Computed values

crystal	space group	system	theory	electron work function [eV]
Mg2Au	Pnma	(103) surface	r2SCAN	3.70
B2 ZrRu	-	(100) surface	r2SCAN+rVV10	3.43
BaSn2	P-3m1	(10-11) surface	PBE	3.38
LiBa2LuSi2	P-4m2	(001) surface	r2SCAN+rVV10	1.94